According to r2SCAN molecular dynamics, one impact of a neutral 5 eV Cl atom on amorphous SiO₂ with 1.4 free OH groups per nm² (incident along the normal, aimed at a point 0.1 Å from the highest Si atom, on a line that passes 1.28 Å from O at the top and 1.96 Å from H 0.1 Å above the top, slab at 0 K) (remark: not checked against measurements; one trajectory, not a mean; a learned potential made the glass) has an exit angle of the reflected Cl (from the normal) of 48 degrees and a scattering angle of the reflected Cl (from its incident direction) of 132 degrees.